Simulation summary

thermal ALD of platinum on the (111) surface of Pt from trimethyl(methylcyclopentadienyl)platinum(IV) and then O2, doses: 10 Pa for 2 s then 100 Pa for 10 s, with 5 s purges | a mean-field microkinetic model on r²SCAN+rVV10//rev-vdW-DF2 (worse than guessing on published processes) (remark: this model missed its lab check; the model has no sink for the precursor's carbon, so any that stays limits growth; self-limited growth, with solid C favoured) | net Pt growth per cycle at 300 °C 0.80 atoms/nm²